First-principles data

We ran hybrid DFT (HSE06) on TlCu(BF4)2 in R-3 and found that its computed band gap is 3.75 eV.
When Li2PbVCl6 in R3 is calculated with hybrid DFT (HSE06), the computed band gap is 3.78 eV.
We ran hybrid DFT (HSE06) on Cs2Be2S3 in C2/c and found that its computed band gap is 4.40 eV.
We ran GW (G₀W₀@r2SCAN) on ε-Zn(OH)2 and found that its computed band gap is 6.17 eV.
We ran DFT (r2SCAN) on Nb5Pt3 in Cmmm and found that its computed band gap is 0.00 eV.
We ran DFT (r2SCAN) on ordered Ta0.5Nb0.5W2Mo in P-4m2 and found that its computed band gap is 0.00 eV.
We ran hybrid DFT (HSE06) on BaMnS2 in P4/nmm and found that its computed band gap is 2.06 eV.
When Na2Cr2HfS6 in C2/m is calculated with hybrid DFT (HSE06), the computed band gap is 2.57 eV.
We ran hybrid DFT (HSE06) on TcBr4 in Pbca and found that its computed band gap is 2.24 eV.
When Pt2CuAu8 in C2/m is calculated with DFT (r2SCAN), the computed band gap is 0.00 eV.
When ScRhCl6 in C2 is calculated with r2SCAN+rVV10, the computed band gap is 2.09 eV.
We ran DFT (r2SCAN) on Mo2RhB2 in Immm and found that its computed band gap is 0.00 eV.